clean Co(0001) vs. amorphous SiO2 with 4.1 OH/nm², initial uptake of HfCl4 with no inhibitor, precursor partial pressure 10 Pa
functional: transition-state theory on rev-vdW-DF2//r2SCAN+rVV10 (no better than guessing on published processes)
remark: this method missed its lab check on sticking probabilities; first steps on ideal surfaces, not a film's selectivity; one patch of a glass that a learned potential made; the slab has a lower form; this approach missed its lab check on selectivity; uptake on Co(0001) may be too high
decadic logarithm of the uptake rate ratio r(Co(0001))/r(SiO2) at 150 °C: 0.1
decadic logarithm of the uptake rate ratio r(Co(0001))/r(SiO2) at 250 °C: 0.4